[r²SCAN ΔSCF] InGaZnO4 (amorphous, quench rate = 270 K/ps), metal atom (of those within 4 Å) whose 1s level changes most at interstitial H (charge +1) (remark: not checked against measurements; a learned potential made the glass; without the cell's charged background, about 0.2 eV higher per unit of positive charge; some sites include a lasting rearrangement of the glass): Ga 2p BE shift vs. the defect-free film's Ga mean (average of 12 Ga sites) = 0.33 eV, minimum Ga 2p core-level binding-energy shift over 12 Ga sites (relative to the Ga mean in the defect-free film) = -0.08 eV, highest gallium 2p binding-energy shift among the 12 sites occupied by gallium, with that element's mean in the defect-free film taken as zero = 0.63 eV, ΔE_B(Ga 2p) relative to the Ga average in the defect-free film (mean of the 9 sites coordinated to 4 O) = 0.36 eV, ΔE_B(Ga 2p) relative to the Ga average in the defect-free film (mean of the 3 sites coordinated to 5 O) = 0.22 eV, In 3d BE shift vs. the defect-free film's In mean (average of 8 In sites) = 0.27 eV